Computed values

We ran LC-ωPBE on a Si3≡Si• dangling bond near the Al2O3/Si(001) interface (0.5 Å into the Si from interface 2, the lower (001) face of Si against Al2O3, total charge 0, reaction: Si• + NH3 → Si-NH2 + H) (remark: one path at one site in one model; the bonds that change differ from those named; not checked against measurements) and found that its energy of the transition state relative to the neutral dangling bond alone and NH3 in the gas is 0.80 eV.